Simulation summary

* SnTaS₂ [P6₃/mmc, hexagonal]: r2SCAN (remark: metallic, and in good metals electrons carry most of the heat) electronic thermal conductivity at 300 K from the Wiedemann–Franz law (PBEsol+SOC) 26 W/m·K, B/G ratio 2.37, longitudinal acoustic velocity 4.16 km/s, transverse speed of sound 2.16 km/s, average acoustic velocity 2.42 km/s, Debye temperature 261 K, κ_min 0.62 W/m·K [experiment: Debye temperature 176 K (effective lattice temperature seen by Sn, high-temperature region, 119Sn Mössbauer recoil-free fraction)]
* C₁₆H₁₂O₅ [P1̄, triclinic]: r²SCAN+rVV10 ΔE(VB1–VB2) 0.20 eV
* Rb₂HoYO₄ [P3̄m1, trigonal]: r²SCAN shifted to the HSE06 gap (remark: 4f levels left out) energy at which direct absorption first reaches 1 per micrometre 5.37 eV, computed absorption onset relative to the band gap 0.04 eV, energy at which direct absorption first reaches 10 per micrometre 5.59 eV, α_direct at λ = 589 nm 0.00 per μm, ideal PCE at 0.5 μm absorber thickness (direct transitions only) 0.0 %
* NaHgCdF₆ [Pc, monoclinic]: HSE06 computed minimum direct band gap 1.85 eV, computed Eg^SOC 1.82 eV
* CdBeTe2 [P-4m2]: r²SCAN+rVV10 ΔE(VB1–VB2) 0.00 eV
* LuBr₃ [C2/m, monoclinic]: r²SCAN+rVV10 hole density-of-states effective mass 2.9 m_e, effective density of states in the valence band at 300 K 1.2e+20 cm⁻³, ΔE(VB1–VB2) 0.06 eV
* Ta₂MoIr [Fm3̄m, cubic]: r2SCAN average Bader volume of Ta 13.5 Å³, average Bader volume of Mo 16.7 Å³, average Bader volume of Ir 21.3 Å³
* Ag₄TeS [Imma, orthorhombic]: r2SCAN solar absorptance at zero transmittance 66 %, visible light transmittance of a 10 nm film 53 %, width of the photon-energy range with hyperbolic dispersion 0.00 eV, average interband ε₂ between 800 and 2500 nm 7.6
* Hf₂IrCu [Fm3̄m, cubic]: r2SCAN Re εr at 633 nm wavelength -4.3, imaginary part of the dielectric constant at a wavelength of 633 nm 13
* La₂IrCu [Amm2, orthorhombic]: r2SCAN density of states at the Fermi level with spin-orbit coupling 0.81 per eV per atom, cohesive energy Ec including the spin-orbit interaction 4.99 eV per atom
* Pd₆Au₂Si [Amm2, orthorhombic]: r2SCAN Im ε_inter at ħω = 0.5 eV 84, Im ε_inter at ħω = 0.75 eV 42, Im ε_inter at ħω = 1 eV 36, Im ε_inter at ħω = 1.25 eV 32, Im ε_inter at ħω = 1.5 eV 26, Im ε_inter at ħω = 2 eV 18
* Na₂(H₂SeO₃)(SeO₄)·H₂O [Cmc2₁, orthorhombic]: r2SCAN electron effective mass m* 2.30 m_e
* AgAlSeS [I2₁2₁2₁, orthorhombic]: r2SCAN per-atom electron population of the occupied Ag(4d) states 9.9, normalized first moment of the occupied Ag 4d projected density of states about the VBM -2.81 eV, per-atom electron population of the occupied Al(3p) states 1.6, per-atom electron population of the occupied Se(4p) states 4.8, normalized first moment of the occupied Se 4p projected density of states about the VBM -2.58 eV, per-atom electron population of the occupied S(3p) states 4.8
* YbAg₂ [Imma, orthorhombic]: r2SCAN main component Vzz of the EFG tensor at Ag 5.88 ×10²¹ V/m², asymmetry parameter of the electric field gradient at Ag 0.34
* YMgZn₁₀ [Pmmm, orthorhombic]: r2SCAN unscreened Drude ħω_p 5.32 eV, minimum Drude plasma frequency over polarization directions 4.35 eV, lowest-energy plasmon 12.23 eV, plasmonic quality factor −ε1/ε2 at 633 nm 0.16, solar absorptance at zero transmittance 33 %, visible light transmittance of a 10 nm film 15 %
* SrAgZn₂Sn [Imm2, orthorhombic]: r2SCAN average Bader volume of Sr 20.1 Å³, average Bader volume of Ag 24.0 Å³, average Bader volume of Zn 19.9 Å³, average Bader volume of Sn 30.2 Å³
* LaPd4Bi4 [I4/m]: r²SCAN+rVV10 Re εr at 633 nm wavelength -0.39, imaginary part of the dielectric constant at a wavelength of 633 nm 17
* Y₃CuAl₃Ge₂ [P6̄2m, hexagonal]: r2SCAN Im ε_inter at ħω = 0.5 eV 31, Im ε_inter at ħω = 0.75 eV 15, Im ε_inter at ħω = 1 eV 15, Im ε_inter at ħω = 1.25 eV 22, Im ε_inter at ħω = 1.5 eV 38, Im ε_inter at ħω = 2 eV 26
* Sr₂PdAuGa₄ [Amm2, orthorhombic]: r2SCAN plasma energy 4.40 eV, Fermi velocity vF (rms) 6.37 ×10⁵ m/s, bulk resistivity × electron mean free path 17.2 ×10⁻¹⁶ Ω m², minimum unscreened plasma frequency 3.69 eV, highest plasma frequency ωp in any direction 5.16 eV, ρλ product along the best axis 13.2 ×10⁻¹⁶ Ω m²
* Rb₃TlO₂ [Pmmn, orthorhombic]: HSE06 computed band gap 1.63 eV
* C₁₆H₁₄CdN₄O₂Se₂ [P2₁/c, monoclinic]: r²SCAN+rVV10 mean Bader charge on cadmium atoms 1.22 e, mean Bader charge on carbon atoms 0.34 e, mean Bader charge on oxygen atoms -1.19 e, mean Bader charge on nitrogen atoms -1.37 e, mean Bader charge on hydrogen atoms 0.08 e, mean Bader charge on selenium atoms 0.00 e
* ScRu4B4 [I41/acd]: r2SCAN (remark: metallic, and in good metals electrons carry most of the heat) B/G ratio 2.63, longitudinal acoustic velocity 7.00 km/s, transverse speed of sound 3.52 km/s, average acoustic velocity 3.95 km/s, Debye temperature 526 K, κ_min 1.6 W/m·K
* FeCoNi₆ [P4/mmm, tetragonal]: r2SCAN unscreened Drude ħω_p 6.62 eV, minimum Drude plasma frequency over polarization directions 6.56 eV, lowest-energy plasmon 11.56 eV, plasmonic quality factor −ε1/ε2 at 633 nm 0.48, solar absorptance at zero transmittance 29 %, visible light transmittance of a 10 nm film 17 %
* NbZn2Ga [P4/mmm]: r2SCAN Re εr at 633 nm wavelength 10, imaginary part of the dielectric constant at a wavelength of 633 nm 15
* Ba₂NbO₃N [Immm, orthorhombic]: r2SCAN computed band gap 0.57 eV
* CsNaSiS3 [P-1]: r²SCAN+rVV10 mean Bader charge on cesium atoms 0.82 e, mean Bader charge on sodium atoms 0.86 e, mean Bader charge on silicon atoms 2.69 e, mean Bader charge on sulfur atoms -1.46 e
* PbCd₂Br₆ [C2/m, monoclinic]: r²SCAN+rVV10 hole density-of-states effective mass 4.1 m_e, effective density of states in the valence band at 300 K 2.1e+20 cm⁻³, ΔE(VB1–VB2) 0.53 eV
* WMoTe₄ [P6̄m2, hexagonal]: r²SCAN+rVV10 electron effective mass m* 0.55 m_e
* YNi2Si2 [I4/mmm]: r2SCAN formation energy per atom -0.87 eV per atom
* LiGaS2 [Pna21]: r2SCAN electron effective mass m* 0.45 m_e
* Y₅AgS₄ [C2/m, monoclinic]: r2SCAN incompressibility 86 GPa
* AgCu₄F₈ [C2/m, monoclinic]: r2SCAN minimum Cu–F interatomic distance 1.95 angstrom, minimum Ag–F interatomic distance 2.44 angstrom